First-principles data

With DFT-r2SCAN, we obtain for ZnCo2Si [Fm-3m] a lightness in the CIE L*a*b* color space of 75, an a* value of -1, a CIELAB b* of 6 and a C* (CIELAB color) of 6. Calculations on Y2IrGe2 [C2/m] with DFT-r2SCAN yield a lightness in the CIE L*a*b* color space of 72, an a* value of 1, a CIELAB b* of 1 and a C* (CIELAB color) of 1.